| compound | space group | system | method | remark | valence band maximum below the vacuum level [eV] |
|---|---|---|---|---|---|
| In2Al3P2As3 | C2 | (100) face, film thickness 4.5 Å | r2SCAN | - | 5.0 |
| SnPS3 | - | two-dimensional (2D) nanosheet | HSE06 | - | 6.1 |
| AsSBr | P21/m | sheet, 3 layers | r²SCAN+D3(BJ) | - | 6.4 |
| Ag2HgGeSe2Te2 | Fmm2 | (110) face, film thickness 12.3 Å | PBEsol | doubtful: the cells may differ in a second way, such as a distortion that only some of them made, so their differences needn't come from the stated change | 5.5 |
| Ca2Hf3O8 | C2/m | (110) face, film thickness 16.4 Å | HSE06 | doubtful: the run may have ended in a false, metastable or unconverged electronic or spin state | 7.0 |
| MgZnS2 | I-42d | (110) surface, 3.9 Å film | PBEsol | - | 6.3 |
| hexagonal YH3O3 | - | (0001) face, film thickness 3.5 Å | vdW-DF3-opt1 | - | 6.1 |
| Bi3Sb3S2Te7 | P1 | two-dimensional (2D) nanosheet, layer number N = 1 | mTASK | doubtful | 5.2 |